Calculated properties

Mg3Y2Co2 (Cmmm, no. 65)
functional: BLYP+SOC
near-Fermi-level density of states (DOS, window half-width ≈ 0.2 eV): 0.697 states/eV per atom

Ba4AsP (1 0 1) surface (P4/mmm, no. 123), d_slab = 13.2 Å
functional: r²SCAN+D3(BJ)
E_surf: 0.48 J/m^2

MnFe3Au8Zn4 (Pm-3m, no. 221)
functional: MACE-MPA-0 (machine-learned potential)
ΔH_f: -0.03 eV per atom

CaBiS2Cl (C2/m, no. 12)
functional: DFT-PBEsol
electron effective mass m*: 0.36 m_e